Calculated properties

With MS-B86bl, we obtain for H_i (q = 0) in RuLiF6 [P312, trigonal] (supercell size: 24 atoms, reference: pure elements) (remark: doubtful: it includes the strain energy of another functional's geometry) an E_f of -0.3 eV.